Calculated properties

Task: estimate the r2SCAN+rVV10 result for the etch step (*Si)2(*SiH)GeH + H(g) → (*Si)2GeH2 + *SiH• (H• breaking the Ge-Si dimer bond, from the Ge side) on Si₀.₅Ge₀.₅(100) (2×1) reconstruction with one H on each atom of the dimers (at a site where one Ge atom starts bonded to H at 1.54, Si at 2.40, Si at 2.41, Si at 2.44 Å, 1.22 nm² cell) (remark: one random arrangement of the alloy).
Answer: Ge-H distance of the newly formed bond in the product 1.54 Å

Task: estimate the LAK on r2SCAN geometries result for an O atom (bonded to 2 In and 1 Ga; to 2 In and 2 Ga without the defect; 3.04 Å from the defect) at interstitial H (charge -1; as H on metal; nearest metals In at 1.9 Å, In at 2.3 Å, Ga at 3.2 Å, In at 3.2 Å and In at 3.3 Å) in a-InGaZnO₄ at a low density of 5.53 g/cm³ (remark: such values missed their lab check; a learned potential made the glass; usually not the lowest form at this charge).
Answer: ¹⁷O C_Q 3.95 MHz

Task: estimate the LAK on r2SCAN geometries result for crystalline InGaZnO₄ (R3m) at a substitutional Ca doping level of 1.4×10²¹/cm³ (Zn-site fraction 11.1%) (crystal with Ga and Zn in separate layers, periodic array of neutral dopants, at the undoped r2SCAN lattice, no spin-orbit coupling) (remark: not checked against measurements).
Answer: rms electron–impurity matrix element times supercell volume at momentum transfer 0.73 Å⁻¹, 1.51 eV from the band edge 21 eV Å³

Q: What does r2SCAN on r2SCAN+rVV10 geometries give for one Xe atom in SiO₂ in the amorphous state (at one cell's bottleneck, in a ring of 9 Si and 9 O atoms, centred 2.21 Å from the nearest atom of the undisturbed glass, closest contact Xe to O 2.81 Å) (remark: not checked against measurements; a learned potential made the glass)?
A: The activation energy for permeation, from the gas phase to the top of the easiest path through the glass is 2.80 eV and the migration barrier from the lowest-energy site to the highest saddle point on the most favorable path through the glass is 2.92 eV.